Computed values

Formula, Symmetry, Method, Calculated offset of the absorption onset above the band gap [eV], Photon energy hν at the 10 per micron onset of direct absorption [eV], α_direct at λ = 589 nm [per μm], "Ideal solar cell efficiency η (thickness L = 0.5 μm, direct absorption) [%]"
CeBr₂Cl₆, "C2/c, #15", r2SCAN+rVV10 shifted to the HSE06 gap, 0.41, 3.43, 0.69, 19.3